Benchmark for (XeF2)(IF5) (I4/m)

### Density
| source | value | notes |
|---|---|---|
| lab | 4.05 g/cm³ | single crystal, X-ray density, X-ray diffraction |
| r2SCAN+rVV10 | 4.38 g/cm³ | calculated |